According to DFT (r2SCAN), Mg₉Ca₂Ba [No. 166] has an interband ε2 (0.5 eV) of 91, an interband ε2 (0.75 eV) of 61, an interband ε2 (1 eV) of 40, an interband ε2 (1.25 eV) of 27, an interband ε2 (1.5 eV) of 15 and an interband ε2 (2 eV) of 11. At the r²SCAN+rVV10 level, Cu₂Te₃ [No. 12] shows an electrons per atom (filled shells, Cu 3d) of 9.7, a band centre from the Fermi level (filled shells, Cu 3d) of -3.11 eV, an electrons per atom (filled shells, Te 5s) of 1.9, a band centre from the Fermi level (filled shells, Te 5s) of -11.62 eV, an electrons per atom (filled shells, Te 5p) of 4.3 and a band centre from the Fermi level (filled shells, Te 5p) of -3.43 eV.